Relaxed structures from a DFT study of interstitial O near the interface of SiO2 on the polar faces of Al0.25Ga0.75N

They can include metastable forms and reference structures, such as a clean host or a free molecule. Learned potentials proposed many of the starting structures, and made any amorphous part.

A periodic cell (Al20Ga59H6N75O73Si33), relaxed in r2SCAN:
266
Lattice="11.4786 0 0 -0.4415 11.4701 0 0.8757 -0.6175 24.9292" pbc="T T T"
N 2.295 8.852 0.411
N 8.488 7.182 0.472
N 4.625 11.078 0.543
N 5.426 7.939 0.65
N 9.394 4.163 0.658
N 6.241 4.902 0.717
N 3.29 5.73 0.701
N 0.151 6.458 0.679
N 1.877 0.441 0.826
N 7.223 1.914 0.838
N 1.028 3.405 0.81
N 10.742 9.576 0.802
N 7.783 10.332 0.816
N 10.371 1.14 0.898
N 4.136 2.709 0.918
Ga 8.027 5.414 1.238
Ga 1.911 7.05 1.214
Ga 10.281 7.729 1.2
Ga 4.103 9.316 1.165
Al 1.037 10.093 1.222
Ga 6.792 0.094 1.32
Ga 3.744 0.859 1.27
Ga 11.145 4.704 1.301
Al 5.026 6.186 1.334
Ga 7.218 8.525 1.288
Al 0.587 1.669 1.429
Ga 9.011 2.397 1.381
Ga 2.781 3.975 1.38
Al 9.48 10.866 1.414
Ga 5.913 3.18 1.474
N 1.084 10.021 3.132
N 3.728 0.87 3.244
N 11.161 4.694 3.244
N 8.026 5.463 3.227
N 5.002 6.229 3.25
N 1.966 7.039 3.241
N 10.262 7.741 3.176
N 7.153 8.493 3.24
N 4.125 9.248 3.157
N 6.781 0.103 3.269
N 0.623 1.669 3.292
N 8.975 2.415 3.323
N 2.806 4.007 3.329
N 9.442 10.809 3.287
N 5.913 3.222 3.385
Ga 1.949 0.355 3.844
Al 3.259 5.758 3.772
Ga 0.128 6.486 3.815
Al 5.416 8.004 3.844
Al 2.392 8.834 3.784
Ga 10.782 9.517 3.837
Ga 10.325 1.136 3.915
Ga 7.213 1.884 3.948
Ga 4.133 2.659 3.919
Ga 1.023 3.453 3.927
Ga 9.383 4.218 3.906
Al 6.316 4.986 3.916
Ga 8.51 7.236 3.883
Ga 7.66 10.286 3.901
Ga 4.58 11.042 3.887
N 2.424 8.874 5.657
N 1.943 0.388 5.784
N 10.329 1.126 5.847
N 9.435 4.227 5.848
N 6.297 4.994 5.812
N 0.175 6.453 5.777
N 8.528 7.253 5.837
N 5.386 8.007 5.761
N 10.779 9.518 5.786
N 4.616 11.034 5.845
N 7.199 1.852 5.88
N 4.129 2.668 5.851
N 1.016 3.489 5.856
N 7.621 10.308 5.857
Al 1.847 7.177 6.211
Ga 2.813 3.984 6.447
Al 11.177 4.712 6.446
Al 4.149 9.282 6.428
Ga 1.048 10.087 6.428
Ga 9.435 10.787 6.442
Al 6.776 0.101 6.472
Ga 3.708 0.851 6.462
Ga 0.625 1.652 6.468
Ga 8.987 2.406 6.45
Ga 5.908 3.194 6.487
Ga 8.074 5.474 6.52
Ga 4.953 6.246 6.543
Ga 10.311 7.754 6.469
Ga 7.17 8.503 6.497
N 2.152 7.428 7.913
N 11.117 4.609 8.315
N 4.289 9.328 8.33
N 6.802 0.127 8.364
N 3.696 0.872 8.415
N 0.645 1.612 8.402
N 8.979 2.362 8.363
N 5.885 3.221 8.44
N 2.845 3.821 8.363
N 10.291 7.752 8.409
N 1.042 10.209 8.379
N 9.452 10.752 8.375
N 8.038 5.439 8.469
N 5.047 6.219 8.524
N 7.135 8.468 8.455
Al 4.154 2.626 8.947
Ga 2.465 8.995 8.851
Al 1.958 0.427 9.046
Ga 10.321 1.093 8.972
Ga 7.229 1.904 9.033
Ga 1.026 3.413 9.038
Ga 9.389 4.124 9.037
N 1.835 6.512 8.979
Ga 7.67 10.276 9
Ga 4.621 11.081 9.037
Ga 11.424 6.343 9.082
Ga 8.509 7.241 9.123
Ga 10.81 9.528 9.074
Al 6.341 4.941 9.157
Ga 3.386 5.46 9.214
Al 5.408 8.013 9.154
N 2.38 8.724 10.75
N 4.1 2.714 10.783
N 10.309 1.109 10.877
N 9.429 4.083 10.947
Al 1.878 6.921 10.859
N 7.7 10.282 10.918
N 1.997 0.394 10.994
N 7.265 1.904 10.978
N 0.993 3.315 10.979
N 11.542 6.474 10.998
N 4.548 11.02 11.026
N 6.329 4.922 11.115
N 8.52 7.237 11.058
N 5.335 8.062 11.142
N 10.839 9.56 11.072
N 3.244 5.649 11.176
Ga 6.805 0.105 11.535
Ga 3.809 0.991 11.51
Ga 1.194 10.029 11.542
Ga 9.449 10.815 11.532
Al 0.558 1.54 11.567
Al 9.027 2.352 11.573
Ga 5.832 3.073 11.592
Ga 11.194 4.656 11.592
Al 3.931 9.313 11.634
Ga 2.741 3.849 11.741
Ga 8.171 5.398 11.684
Ga 7.204 8.531 11.687
Ga 10.31 7.735 11.819
Ga 4.982 6.199 11.87
O 5.1 1.99 13.052
O 2.673 9.675 13.081
O 11.723 0.939 13.179
H 2.71 3.487 13.221
O 6.973 -0.045 13.306
O 9.322 2.114 13.264
O 11.412 5.005 13.35
H 10.396 7.948 13.331
O 8.72 5.252 13.398
O 7.505 8.911 13.454
O 5.074 6.074 13.697
O 9.101 11.016 13.757
Si 10.312 1.061 13.971
Si 7.509 10.401 14.047
Si 10.094 5.188 14.236
Si 5.227 2.276 14.664
O 3.319 7.707 14.707
Si 3.005 9.275 14.674
O 6.395 3.424 14.803
O 4.363 10.109 14.878
Si 4.178 6.36 15.004
O 3.747 2.692 15.171
O 3.034 5.215 15.224
O 10.121 6.515 15.209
O 10.118 3.969 15.295
O 10.653 1.434 15.506
O 5.657 1.03 15.587
O 6.913 10.448 15.565
O 1.161 3.241 15.708
Si 2.704 3.744 15.819
O 1.869 9.564 15.796
Si 5.374 10.92 15.846
O 7.769 5.566 15.933
Si 11.078 2.929 16.039
Si 7.135 4.054 16.11
Si 8.965 6.646 16.312
O 5.057 6.566 16.392
O 8.638 8.244 16.525
O 10.904 9.662 16.641
O 8.136 2.975 16.785
Si 0.957 9.405 17.142
O 5.942 4.25 17.197
Si 9.462 9.382 17.35
O 4.873 10.554 17.333
O 3.008 3.793 17.386
O 10.642 3.014 17.612
O 8.596 10.73 17.637
Si 5.6 5.746 17.713
O 9.482 6.175 17.777
O 1.067 7.947 17.895
Si 9.085 2.94 18.11
O 1.422 10.545 18.223
O 6.931 6.262 18.538
Si 3.125 4.614 18.747
O 4.397 5.622 18.779
O 9.873 8.896 18.848
Si 5.352 -0.444 18.877
O 8.895 1.566 18.92
O 1.817 5.547 18.931
Si 8.456 0.024 18.969
Si 8.445 5.763 18.952
O 4.458 0.903 19.073
O 8.606 4.151 19.096
O 6.877 -0.049 19.154
Si 1.381 7.07 19.247
Si 1.66 -0.375 19.749
O 3.338 3.434 19.818
O 4.429 9.751 19.776
O 2.087 1.167 19.975
O 2.616 7.803 19.99
Si 3.565 1.857 20.055
Si 9.941 9.832 20.18
O 11.158 10.886 20.16
O 8.918 6.484 20.317
O 11.591 6.887 20.263
O 8.62 10.74 20.276
Si 3.255 9.109 20.691
O 2.104 10.242 20.799
Si 10.209 7.125 21.056
O 10.068 8.717 21.324
O 4.358 1.901 21.461
O 5.796 -0.251 22.049
O 3.641 8.671 22.217
Si 5.26 1.167 22.555
O 10.139 6.467 22.574
O 6.154 8.643 23.122
O 5.342 4.173 23.224
O 1.546 7.328 23.215
O 6.461 1.939 23.335
O 8.784 4.113 23.349
O 11.492 4.265 23.265
O 2.749 4.722 23.324
O 10.19 1.916 23.358
O 7.408 6.256 23.363
O 8.214 -0.555 23.537
O 1.547 0.895 23.453
O 4.693 6.609 23.507
O 8.734 8.332 23.548
Si 2.691 8.396 23.517
Ga 6.029 10.383 23.486
Ga 1.178 5.587 23.644
O 10.344 10.353 23.586
O 4.135 0.669 23.695
Ga 7.025 3.719 23.693
Si 8.964 6.746 23.659
O 2.001 9.879 23.653
Ga 11.283 0.598 23.844
Si 10.207 3.462 23.769
Si 4.204 5.083 23.82
Si 6.162 7.242 23.799
Si 2.719 -0.032 23.995
Si 8.872 9.862 23.97
H 8.063 1.269 24.741
H 1.931 2.773 24.714
H 11.546 9.052 24.711
H 5.109 2.136 24.833

A periodic cell (Al40Ga118H12N150O147Si66, charge +2, net moment 2 μB), relaxed in HSE06:
533
Lattice="11.0371 11.4701 0 -11.9201 11.4701 0 0.8757 -0.6175 24.9292" pbc="T T T"
N -2.981 7.181 0.489
N -9.171 8.842 0.456
N 2.31 8.842 0.455
N -3.42 18.651 0.495
N -6.849 11.066 0.599
N 4.635 11.078 0.578
N -2.073 4.161 0.693
N 0.167 6.452 0.73
N -6.051 7.937 0.694
N 5.435 7.936 0.691
N -2.511 15.633 0.696
N 5.803 16.371 0.748
N 2.858 17.194 0.726
N -0.275 17.923 0.714
N 3.299 5.727 0.754
N -0.725 9.57 0.834
N 0.598 14.876 0.849
N -5.672 16.367 0.76
N -1.1 1.139 0.941
N 1.043 3.396 0.864
N -3.69 10.324 0.856
N 7.792 10.326 0.856
N -10.029 11.889 0.884
N 1.448 11.907 0.861
N -1.543 12.611 0.93
N -4.69 13.379 0.88
N 6.789 13.384 0.87
N 3.699 14.177 0.946
N -1.156 21.038 0.854
N -7.778 14.169 0.971
Ga -3.449 5.413 1.246
Ga -1.191 7.725 1.217
Ga -7.38 9.302 1.216
Ga 4.115 9.318 1.186
Al 1.049 10.09 1.238
Ga -1.618 19.188 1.232
Ga -0.324 4.696 1.329
Ga 1.924 7.049 1.257
Ga -4.257 8.516 1.304
Ga 7.233 8.518 1.302
Al -10.417 10.067 1.281
Ga 6.361 11.565 1.339
Ga -8.166 12.316 1.315
Ga 3.313 12.333 1.294
Ga -0.759 16.178 1.339
Ga -3.881 16.883 1.251
Ga 1.486 18.509 1.267
Ga -2.462 2.396 1.406
Ga 2.794 3.97 1.426
Al 5.038 6.182 1.368
Al -1.988 10.864 1.431
Al 9.496 10.86 1.435
Ga -5.121 11.557 1.35
Al 0.154 13.14 1.448
Ga -2.9 13.868 1.406
Ga 2.352 15.452 1.422
Al 4.582 17.649 1.375
Al 0.598 1.654 1.461
Ga -5.999 14.644 1.506
Ga 5.472 14.65 1.497
N -3.436 5.46 3.243
N -1.208 7.736 3.204
N -7.365 9.234 3.223
N 4.137 9.25 3.19
N 1.096 10.015 3.161
N -1.641 19.199 3.215
N 0.668 21.46 3.205
N 0.636 1.652 3.33
N -0.307 4.688 3.283
N 5.013 6.228 3.288
N 1.979 7.033 3.31
N -4.313 8.492 3.259
N 7.168 8.491 3.26
N -2.027 10.804 3.309
N 9.454 10.801 3.312
N -5.139 11.566 3.306
N 6.348 11.572 3.294
N -8.185 12.33 3.295
N 3.295 12.342 3.273
N 0.187 13.134 3.313
N -0.746 16.173 3.287
N -3.881 16.928 3.25
N 4.571 17.697 3.278
N 1.536 18.493 3.258
N 2.815 4.005 3.382
N -2.94 13.883 3.353
N 8.541 13.883 3.353
N -6.003 14.684 3.424
N 5.476 14.687 3.41
N 2.372 15.479 3.357
Al 3.28 5.751 3.818
Ga 0.127 6.482 3.823
Al 5.434 8.007 3.845
Al 2.407 8.838 3.797
Ga -0.689 9.515 3.841
Ga 1.515 11.828 3.848
Ga 1.027 3.439 3.938
Ga -2.092 4.215 3.92
Ga -2.967 7.232 3.891
Al -6.05 7.995 3.861
Ga -3.811 10.281 3.909
Ga 7.669 10.285 3.902
Ga -6.894 11.02 3.913
Ga 4.59 11.05 3.894
Ga -9.963 11.799 3.872
Ga -1.587 12.603 3.919
Ga 9.887 12.598 3.921
Ga -7.782 14.119 3.935
Ga 3.687 14.142 3.936
Ga 0.596 14.923 3.937
Ga -2.518 15.687 3.918
Al -5.587 16.45 3.915
Al 5.883 16.457 3.915
Al 2.826 17.23 3.903
Ga -0.269 17.963 3.87
Ga -3.396 18.701 3.89
Al 1.95 20.235 3.88
Ga -1.129 20.976 3.857
Ga -4.698 13.345 3.965
Ga 6.775 13.356 3.959
O 3.208 5.796 5.741
N 2.44 8.84 5.699
N 0.197 6.452 5.82
N -6.053 8.033 5.775
N 5.406 8.024 5.778
N -0.688 9.513 5.802
N -9.975 11.818 5.824
N 1.506 11.844 5.799
N -5.612 16.453 5.825
N 5.895 16.455 5.814
N 2.799 17.238 5.808
N -0.251 17.933 5.847
N -3.395 18.723 5.849
N 1.97 20.218 5.81
N -1.138 20.989 5.808
N 1.002 3.46 5.884
N -2.027 4.224 5.872
N -2.938 7.254 5.852
N -3.843 10.315 5.871
N 7.628 10.316 5.867
N -6.869 11.012 5.882
N 4.618 11.038 5.864
N -1.591 12.587 5.859
N 9.884 12.589 5.862
N -4.723 13.316 5.906
N 6.761 13.324 5.896
N -7.794 14.131 5.885
N 3.682 14.137 5.878
N 0.56 14.931 5.869
N -2.476 15.689 5.869
Al 1.917 7.102 6.067
Al -7.329 9.254 6.446
Al 4.165 9.302 6.414
Ga 1.055 10.083 6.414
Ga -2.038 10.787 6.441
Ga 9.441 10.782 6.442
Ga 8.545 13.873 6.447
Ga 2.345 15.443 6.447
Al -0.728 16.18 6.445
Al 1.493 18.46 6.416
Ga 0.613 1.606 6.474
Ga 2.76 3.847 6.486
Al -0.299 4.705 6.452
Ga -3.395 5.471 6.514
Ga -1.165 7.754 6.458
Ga -4.298 8.515 6.488
Ga 7.198 8.526 6.495
Al -5.143 11.558 6.481
Al 6.34 11.576 6.471
Ga -8.212 12.29 6.474
Ga 3.267 12.335 6.46
Ga 0.181 13.117 6.459
Ga -2.926 13.869 6.451
Ga -6.005 14.652 6.496
Ga 5.463 14.67 6.479
Ga -3.815 16.94 6.512
Ga 4.575 17.725 6.495
Ga -1.606 19.222 6.457
Ga 0.621 21.501 6.453
Ga 5.118 6.291 6.55
N 2.078 7.359 7.929
N -0.327 4.621 8.342
N 4.243 9.285 8.336
N -0.73 16.149 8.329
N 1.494 18.436 8.319
N 0.657 1.57 8.418
N 2.836 3.852 8.393
N -1.199 7.77 8.415
N -7.296 9.227 8.36
N -10.408 10.091 8.418
N 1.048 10.174 8.387
N -2.024 10.761 8.38
N 9.446 10.759 8.378
N -5.15 11.576 8.378
N 6.346 11.589 8.369
N -8.236 12.324 8.428
N 3.241 12.369 8.421
N 0.208 13.079 8.403
N 8.535 13.833 8.367
N -2.933 13.854 8.37
N 5.435 14.703 8.436
N 2.375 15.399 8.383
N -1.638 19.245 8.404
N -3.437 5.445 8.473
N -6.411 6.249 8.491
N 5.061 6.229 8.515
N -4.348 8.49 8.455
N 7.134 8.473 8.459
N -6.045 14.694 8.45
N -3.868 16.915 8.462
N 1.853 6.509 8.826
Ga 2.465 9.061 8.928
Al 3.683 14.163 8.931
Ga -0.315 17.94 8.936
Ga 1.945 20.23 8.916
Ga -2.109 4.117 9.03
Ga -3.807 10.286 9.001
Ga 7.67 10.282 9
Ga -6.9 11.02 9.028
Ga 4.604 11.101 9.025
Al 1.514 11.904 9.047
Ga -1.599 12.572 8.966
Ga 9.868 12.556 8.975
Ga -4.689 13.368 9.025
Ga 6.768 13.383 9.021
Al -7.766 14.069 8.952
Ga 0.597 14.882 9.031
Ga -2.482 15.631 9.013
Ga 2.84 17.162 9.024
Ga 1.018 3.362 9.067
Ga -0.183 6.341 9.115
Ga -3.006 7.252 9.115
Al -6.059 8.007 9.148
Ga -0.692 9.547 9.097
Al -9.956 11.824 9.053
Al 5.876 16.424 9.136
Ga -3.39 18.713 9.105
Ga -1.133 21.006 9.081
Al 5.434 8.022 9.174
Al -5.539 16.399 9.156
Ga 3.5 5.406 9.259
N 2.367 8.673 10.78
N -7.829 14.192 10.782
N 3.652 14.195 10.765
N -2.049 4.089 10.938
N -3.769 10.287 10.915
N 7.699 10.285 10.915
N -1.609 12.579 10.866
N 9.859 12.576 10.873
N -2.476 15.571 10.92
N -0.279 17.957 10.859
N 1.924 20.156 10.851
N 0.99 3.299 11.001
N 0.103 6.47 10.967
Al 1.877 6.911 11.039
N -6.936 11.018 11.013
N 4.531 11.014 11.009
N -9.917 11.854 11.001
N 1.564 11.851 10.995
N -4.656 13.381 10.97
N 6.812 13.377 10.969
N 0.557 14.777 10.975
N 2.767 17.193 11.006
N -3.38 18.708 11.041
N 3.237 5.664 11.139
N -2.948 7.241 11.05
N -6.134 8.077 11.137
N 5.341 8.062 11.149
N -0.637 9.568 11.09
N -5.596 16.396 11.106
N 5.877 16.399 11.097
N -1.084 21.048 11.079
Al 1.441 18.422 11.176
Ga -5.112 11.575 11.516
Ga 6.358 11.575 11.521
Ga -8.106 12.456 11.518
Ga 3.373 12.478 11.509
Al -2.883 13.834 11.545
Ga -0.713 16.141 11.523
Al 0.547 1.511 11.563
Ga -0.3 4.624 11.603
Al 3.94 9.318 11.649
Ga -10.291 10.044 11.589
Ga 1.187 10.043 11.596
Ga -2.036 10.833 11.559
Ga 9.438 10.822 11.556
Al 0.113 13.006 11.553
Al 8.578 13.819 11.559
Ga -6.086 14.537 11.592
Ga 5.38 14.55 11.575
Ga 2.313 15.363 11.641
Ga 2.738 3.826 11.737
Ga -3.321 5.402 11.673
Ga -4.269 8.544 11.684
Ga 7.232 8.539 11.685
Al -7.533 9.33 11.657
Ga -3.737 16.873 11.665
Ga -1.577 19.204 11.74
Ga -1.18 7.752 11.812
Ga 4.531 17.685 11.8
Ga 5.013 6.21 11.879
O 4.621 13.45 13.022
O -6.854 13.46 13.038
O -8.8 9.742 13.104
O 2.642 9.667 13.072
O 0.229 0.902 13.166
H 2.75 3.611 13.242
O -0.201 12.387 13.157
O -2.585 13.596 13.23
O 8.891 13.591 13.243
H 2.372 15.246 13.162
O -0.07 5.091 13.322
H -1.008 7.894 13.328
O -4.976 11.405 13.283
O 6.497 11.4 13.286
O -0.542 16.618 13.254
H -1.388 19.318 13.261
O -2.748 5.258 13.372
O -3.956 8.92 13.445
O 7.513 8.913 13.448
O -3.226 16.712 13.377
O 4.538 17.517 13.621
O 5.024 6.048 13.687
O -2.394 11.034 13.709
O 9.071 11.028 13.732
Si -1.611 12.541 13.946
Si -3.983 10.409 14.035
Si 7.483 10.401 14.043
Si 9.86 12.531 13.961
Si -1.388 5.216 14.229
Si -1.839 16.698 14.193
Si 4.755 13.744 14.639
O 2.827 19.164 14.611
O 3.294 7.692 14.658
Si -8.478 9.273 14.686
Si 2.978 9.26 14.68
Si -6.722 13.738 14.659
O -5.551 14.878 14.79
O 5.935 14.878 14.764
O -7.091 10.039 14.919
O 4.335 10.09 14.868
Si 4.146 6.35 15.008
Si 3.69 17.825 14.958
O 3.282 14.186 15.132
O 3.005 5.212 15.237
O -1.381 6.532 15.201
O -8.197 14.17 15.16
O -1.758 15.454 15.211
O 2.549 16.694 15.22
O -1.836 18.007 15.176
O -1.337 3.975 15.25
O -0.833 1.441 15.487
O -1.279 12.915 15.475
O -4.561 10.472 15.552
O 6.878 10.453 15.552
O -6.312 12.474 15.556
O 5.164 12.488 15.552
O 1.151 3.232 15.714
O 0.712 14.696 15.669
Si 2.687 3.74 15.84
O -9.596 9.539 15.819
O 1.849 9.53 15.798
Si 5.336 10.916 15.839
Si 2.24 15.217 15.811
O -3.731 5.574 15.885
Si -6.106 10.909 15.861
O -4.176 17.047 15.898
Si -0.413 2.931 16.032
Si -0.848 14.409 16.004
Si -4.804 15.536 16.083
Si 6.669 15.535 16.067
O -6.448 6.575 16.326
Si -2.543 6.65 16.302
Si -2.981 18.122 16.294
O 5.029 6.567 16.382
O -2.853 8.245 16.527
O 8.634 8.249 16.521
O -0.58 9.642 16.648
O -1.001 21.1 16.641
O -3.783 14.474 16.743
O 7.677 14.472 16.744
O 5.466 15.736 17.134
Si 0.946 9.38 17.159
O -5.994 15.729 17.167
Si 0.523 20.853 17.165
Si 9.473 9.374 17.348
O 4.835 10.556 17.321
O 2.991 3.788 17.4
Si -2.024 9.376 17.357
O -6.584 10.57 17.355
O 2.519 15.262 17.377
O -0.874 3.022 17.591
O -2.888 10.722 17.635
O 8.617 10.729 17.613
O -1.295 14.508 17.566
Si 5.585 5.746 17.703
Si 5.13 17.228 17.658
O -2.462 17.633 17.746
O -2.033 6.156 17.754
O 1.064 7.925 17.906
O 0.643 19.402 17.919
Si -2.433 2.948 18.083
Si -2.847 14.421 18.076
O -10.061 10.534 18.233
O 1.421 10.523 18.225
O -4.577 6.263 18.488
O 6.919 6.258 18.516
Si 2.673 16.073 18.741
O 3.929 17.1 18.718
Si 3.121 4.6 18.767
O 4.389 5.612 18.769
O -2.046 20.371 18.846
Si -3.072 5.759 18.931
O -1.613 8.898 18.852
Si -6.551 11.015 18.91
Si 4.909 10.993 18.878
Si 8.016 11.484 18.939
O -3.037 13.043 18.869
O 8.398 13.039 18.871
Si -3.487 17.229 18.933
O 1.815 5.531 18.967
Si -3.456 11.498 18.964
O 1.37 17 18.977
O -2.919 4.147 19.073
O 6.444 11.347 19.123
O -7.438 12.361 19.117
O 4.045 12.351 19.1
O -3.329 15.618 19.071
O -5.027 11.402 19.182
Si 1.365 7.053 19.267
Si 0.944 18.528 19.279
Si 1.234 11.085 19.75
O 3.357 3.417 19.826
O -7.038 9.734 19.795
O 4.428 9.716 19.773
Si -10.249 11.08 19.761
O 2.939 14.887 19.792
O 2.099 1.152 19.985
O 2.59 7.793 20.012
O 1.662 12.628 19.958
O 2.181 19.257 20.016
Si -8.346 13.312 20.085
Si 3.141 13.313 20.06
Si -1.533 9.832 20.182
Si 9.94 9.834 20.178
O -0.297 10.86 20.173
O 11.175 10.863 20.181
O -2.593 6.482 20.289
O 0.081 6.878 20.261
O -2.827 10.775 20.271
O 8.641 10.769 20.253
O -3.005 17.946 20.291
O -0.337 18.372 20.279
Si -8.214 9.093 20.712
Si 3.253 9.092 20.701
O -9.36 10.228 20.802
O 2.126 10.244 20.8
Si -1.308 7.118 21.044
Si -1.733 18.596 21.053
O -1.443 8.709 21.32
O -1.897 20.186 21.321
O -7.58 13.362 21.505
O 3.904 13.362 21.481
O -6.123 11.229 22.103
O 5.367 11.231 22.081
O -7.837 8.664 22.241
O 3.634 8.655 22.228
O -1.384 6.461 22.559
Si -6.669 12.641 22.6
Si 4.813 12.643 22.577
O -1.815 17.94 22.567
O -5.325 8.644 23.176
O 6.139 8.646 23.178
O 4.919 15.68 23.234
O 5.362 4.205 23.262
O 0.009 4.289 23.309
O 1.564 7.317 23.269
O -0.433 15.761 23.302
O 1.122 18.795 23.266
O -1.262 1.923 23.396
O -2.689 4.11 23.397
O 2.765 4.707 23.384
O -4.077 6.26 23.405
O 7.404 6.259 23.401
O -5.479 13.424 23.382
O -1.713 13.399 23.397
O 6 13.425 23.364
O -3.129 15.592 23.407
O 2.323 16.182 23.355
O 1.561 0.887 23.535
Si 2.713 8.381 23.546
Ga -5.45 10.381 23.529
Ga 6.041 10.391 23.51
O 1.112 12.347 23.5
O 4.683 6.621 23.567
O -2.743 8.334 23.583
O 8.727 8.329 23.589
O -1.136 10.352 23.641
O -3.708 10.915 23.598
O 7.784 10.911 23.587
O 4.241 18.094 23.556
Si 2.271 19.856 23.556
Ga 1.2 5.579 23.687
Si -2.521 6.748 23.674
O -9.451 9.872 23.696
O 2.032 9.865 23.704
O 10.355 10.344 23.651
O 3.699 12.133 23.723
Ga -4.888 15.192 23.726
Ga 6.582 15.198 23.717
Ga 0.763 17.052 23.682
Si -2.958 18.214 23.679
Si -1.263 3.467 23.803
Si -5.322 7.242 23.846
Si 6.162 7.242 23.842
O -7.779 12.138 23.753
Si -1.7 14.942 23.807
Ga -0.187 0.593 23.881
Si 4.215 5.088 23.868
Ga -0.634 12.068 23.872
Si 3.772 16.559 23.852
Si -2.608 9.858 24.013
Si 8.88 9.854 24.014
Si 2.29 11.429 24.031
Si -9.186 11.422 24.052
H 0.079 9.053 24.745
H 1.95 2.752 24.769
H -3.853 12.73 24.785
H 7.631 12.741 24.776
H 1.501 14.248 24.754
H -0.333 20.519 24.764
H -6.806 13.586 24.887
H 4.672 13.601 24.862
